Calculated properties

Calculations on L12 Pt3Zn in Pm-3m with DFT-PBEsol yield a lowest ω_opt(Γ) (< 0 if imaginary) of 112.0 cm⁻¹. Calculations on the calcium strontium tin oxide CaSrSn2O6 in P4/mmm (at 4 GPa) with DFT-PBEsol yield a lowest ω_opt(Γ) (< 0 if imaginary) of -213.2 cm⁻¹. Calculations on t-ZrO2 (+2% uniaxial strain along [001]) with PW91 yield a lowest ω_opt(Γ) (< 0 if imaginary) of 65.20 cm⁻¹. Calculations on ordered Si0.5Ge0.5 in P3m1 (at 3 GPa) with DFT-PBEsol yield a lowest ω_opt(Γ) (< 0 if imaginary) of 59.16 cm⁻¹. Calculations on white tin (Sn) (-0.8% uniaxial strain along [110]) with DFT-PBE yield a lowest ω_opt(Γ) (< 0 if imaginary) of 43.55 cm⁻¹. When unstrained MgCl2 (R-3m) is measured, the refractive index is 1.6. With DFT-PBE, we obtain for the magnesium chloride MgCl2 in P42/mnm (+2% biaxial strain in the (001) plane, other dimensions held) a lowest ω_opt(Γ) (< 0 if imaginary) of 42.09 cm⁻¹, an orientationally averaged electronic relative permittivity ε_r,∞ of 2.926, a static refractive index n(0) averaged over directions of 1.710 and a double refraction (n_e − n_o) of 0.012. With EAM (force field), we obtain for TiCoAgAl intermetallic in P4mm (remark: doubtful: it relaxed to a cell whose proportions differ from the given one's by over 8%) a lowest ω_opt(Γ) (< 0 if imaginary) of 90.04 cm⁻¹. With PET-OMat-S (machine-learned potential), we obtain for Mo3Co intermetallic in Pm-3n a lowest ω_opt(Γ) (< 0 if imaginary) of 125.1 cm⁻¹. With GFN1-xTB (tight binding), we obtain for the tin lead selenide SnPb3Se4 in Pm-3m a lowest ω_opt(Γ) (< 0 if imaginary) of 36.65 cm⁻¹. With PET-MAD-S 1.6 (machine-learned potential), we obtain for LiRhIn2 intermetallic in Fm-3m a lowest ω_opt(Γ) (< 0 if imaginary) of 138.4 cm⁻¹. Calculations on the ruthenium silicide RuSi2 in Fm-3m (on the lattice of CoSi2) with CHGNet 0.3.0 (machine-learned potential) yield a lowest ω_opt(Γ) (< 0 if imaginary) of 89.43 cm⁻¹. With DFT-PBEsol, we obtain for the strontium tantalum oxide SrTaO3 in Pm-3m (on the lattice of BaTaO3) a lowest ω_opt(Γ) (< 0 if imaginary) of 66.64 cm⁻¹. With PET-OMat-S (machine-learned potential), we obtain for MnFe4 in I4/mmm a lowest ω_opt(Γ) (< 0 if imaginary) of 122.7 cm⁻¹. With PET-OMAD-S (machine-learned potential), we obtain for tetragonal CsO2 (-3.6% biaxial strain in the (001) plane, other dimensions held) a lowest ω_opt(Γ) (< 0 if imaginary) of 150.9 cm⁻¹. With DFT-r2SCAN, we obtain for CsCl-type ScMg (+1% uniaxial strain along [110]) a lowest ω_opt(Γ) (< 0 if imaginary) of 265.5 cm⁻¹. Calculations on Pb2HfZrO6 in P4/mmm (at 4 GPa) with MACE-MPA-0 (machine-learned potential) yield a lowest ω_opt(Γ) (< 0 if imaginary) of -117.9 cm⁻¹. With DFT-PBEsol, we obtain for chalcopyrite ZnSiAs2 (-2% biaxial strain in the (100) plane) a lowest ω_opt(Γ) (< 0 if imaginary) of 67.66 cm⁻¹. Calculations on SnCSi6 in R3m with PET-OMAD-S (machine-learned potential) yield a lowest ω_opt(Γ) (< 0 if imaginary) of 103.1 cm⁻¹. Calculations on ordered W0.25Mo0.75S2 in Pmm2 with SevenNet-0+D3(BJ) (machine-learned potential) yield a lowest ω_opt(Γ) (< 0 if imaginary) of 29.63 cm⁻¹. With DFT-PBEsol, we obtain for a two-dimensional (2D) nanosheet of C (+3.2% biaxial strain in its plane) a lowest ω_opt(Γ) (< 0 if imaginary) of 875.2 cm⁻¹. With PET-OMat-S (machine-learned potential), we obtain for AlMoCo4 intermetallic in F-43m a lowest ω_opt(Γ) (< 0 if imaginary) of -92.04 cm⁻¹. Calculations on omega-phase Nb with DFT-PBE yield a lowest ω_opt(Γ) (< 0 if imaginary) of -167.8 cm⁻¹. Calculations on the copper iron zirconium oxide CuFeZr2O6 in R3 with rigid-ion Morse (force field) yield a lowest ω_opt(Γ) (< 0 if imaginary) of 78.61 cm⁻¹. Calculations on AgCu2Ti intermetallic in F-43m with SevenNet-0 (machine-learned potential) yield a lowest ω_opt(Γ) (< 0 if imaginary) of 86.58 cm⁻¹. With DFT-PBE, we obtain for Li2Pb intermetallic in Fd-3m a lowest ω_opt(Γ) (< 0 if imaginary) of -77.00 cm⁻¹. With MACE-MPA-0 (machine-learned potential), we obtain for AuInPtSn intermetallic in F-43m a lowest ω_opt(Γ) (< 0 if imaginary) of 27.47 cm⁻¹. Calculations on CrSi2 in P6422 with DFT-r2SCAN yield a lowest ω_opt(Γ) (< 0 if imaginary) of 209.3 cm⁻¹. Calculations on alpha-Hf with DFT-PBEsol yield a lowest ω_opt(Γ) (< 0 if imaginary) of 79.24 cm⁻¹. Calculations on ordered PbS0.5Se0.5 in P4/mmm (+2% uniaxial strain along [001], other dimensions held) with MACE-MPA-0 (machine-learned potential) yield a lowest ω_opt(Γ) (< 0 if imaginary) of -64.78 cm⁻¹. With PW91, we obtain for AuZn3 intermetallic in Pm-3m a lowest ω_opt(Γ) (< 0 if imaginary) of 98.74 cm⁻¹. Calculations on SnSi6Ge7 in R3 with GFN1-xTB (tight binding) yield a lowest ω_opt(Γ) (< 0 if imaginary) of 67.00 cm⁻¹. Calculations on Cd4SSe2Te in Pm with Stillinger-Weber (force field) yield a lowest ω_opt(Γ) (< 0 if imaginary) of 66.52 cm⁻¹.